Computed values

r2SCAN+rVV10 predicts that LaCeN2I (P21/m) has a CBM effective mass of 12.00 m₀.

r2SCAN meta-GGA gives Cu2ZnSiSe4 (I-42m) a CBM effective mass of 0.14 m₀.

r2SCAN meta-GGA gives Rb2LiRhF6 (R-3m) a CBM effective mass of 12.00 m₀.

r2SCAN meta-GGA gives LiSrGdS3 (C2/m) a CBM effective mass of 0.46 m₀.

r2SCAN meta-GGA gives CaB4S7 (Pmn2_1) a CBM effective mass of 0.68 m₀.

r2SCAN meta-GGA gives Nb2TeO8 (C2/m) a CBM effective mass of 0.77 m₀.

r2SCAN meta-GGA gives SrGa2As2O7 (R32) a CBM effective mass of 1.70 m₀.

r2SCAN+rVV10 predicts that CuAsSe2 (Pnma) has a CBM effective mass of 0.35 m₀.

r2SCAN meta-GGA predicts that La2CrTaN5 (P2_1) has a CBM effective mass of 0.85 m₀.

r2SCAN+rVV10 gives K3IBrCl (P2_1/m) a CBM effective mass of 0.40 m₀.

r2SCAN+rVV10 gives Bi2Se3 (C2/m) a CBM effective mass of 0.21 m₀. Experimentally, Bi2Se3 (trigonal, R-3m) has an electron mass of 0.15 m_e (density-of-states).

r2SCAN meta-GGA gives Cs2RbNdF6 (P2_1/c) a CBM effective mass of 0.50 m₀.

r2SCAN meta-GGA gives Cs3RbTe2O8 (P-3m1) a CBM effective mass of 0.61 m₀.

r2SCAN+rVV10 predicts that (CH3NH3)2KRuBr6 (P-3m1) has a CBM effective mass of 4.40 m₀.

r2SCAN meta-GGA gives Sr7W4O19 (C2/m) a CBM effective mass of 1.50 m₀.

r2SCAN+rVV10 gives SeICl (P1) a CBM effective mass of 0.68 m₀.